LDA run on Br6 Cs1 Li1 Te1 (No. 149) finished: formation energy from the elements = -1.24 eV atom⁻¹
PET-OMat-S (machine-learned potential) run on Al6 Cu1 Pt4 Rh1 (No. 139) finished: formation energy from the elements = -0.84 eV atom⁻¹